First-principles data

[vdW-DF2] TiTa2 (P-3m1), (0001) surface, 14.1 Å film: D(E) averaged from about 0.2 eV below to about 0.2 eV above EF = 1.654 states/eV per atom
[GGA-PBE] orthorhombic WTiSi2 (Imm2): D(E) averaged from about 0.2 eV below to about 0.2 eV above EF = 0.362 states/eV per atom, Fermi-surface average of vF = 5.218 10⁵ m/s
[r²SCAN] orthorhombic Fe3CoPtNi (Amm2), (010) facet, 5.6-Å-thick slab: D(E) averaged from about 0.2 eV below to about 0.2 eV above EF = 0.842 states/eV per atom, spin polarisation near the Fermi level = -63.04 %, largest atomic spin magnetic moment = 3.263 μ_B
[PW91] tetragonal RhCu2 (I4/mmm), (001) facet, 16.4-Å-thick slab: D(E) averaged from about 0.2 eV below to about 0.2 eV above EF = 1.134 states/eV per atom
[GGA-PBE] trigonal PdNiGe (P3m1), (11-20) facet, 4.1-Å-thick slab: D(E) averaged from about 0.2 eV below to about 0.2 eV above EF = 0.994 states/eV per atom
[GGA-PBEsol] orthorhombic IrNiSi2 (Pmm2), (110) facet, 8.9-Å-thick slab: D(E) averaged from about 0.2 eV below to about 0.2 eV above EF = 0.321 states/eV per atom
[r2SCAN+rVV10] monoclinic Mo2SeTe3 (Pm), nanosheet, 1L: D(E) averaged from about 0.2 eV below to about 0.2 eV above EF = 0.262 states/eV per atom
[LDA] Fe2CoNi (Cmcm), (001) surface, 8.2 Å film: D(E) averaged from about 0.2 eV below to about 0.2 eV above EF = 1.045 states/eV per atom, spin polarisation near the Fermi level = -65.83 %, largest atomic spin magnetic moment = 2.832 μ_B
[GGA-PBE] orthorhombic ScCoSi (Pnma), (010) facet, 4.0-Å-thick slab: D(E) averaged from about 0.2 eV below to about 0.2 eV above EF = 0.897 states/eV per atom
[GGA-PBEsol] cubic BeCoNiGe (F-43m), (110) facet, 7.7-Å-thick slab: D(E) averaged from about 0.2 eV below to about 0.2 eV above EF = 0.453 states/eV per atom, largest atomic spin magnetic moment = 0.000 μ_B
[WC] cubic Au (Fm-3m), (111) facet, 11.8-Å-thick slab: D(E) averaged from about 0.2 eV below to about 0.2 eV above EF = 0.301 states/eV per atom
[GGA-PBE] cubic Co (Fm-3m), (111) facet, 6.1-Å-thick slab: D(E) averaged from about 0.2 eV below to about 0.2 eV above EF = 1.280 states/eV per atom, spin polarisation near the Fermi level = -77.33 %, largest atomic spin magnetic moment = 1.768 μ_B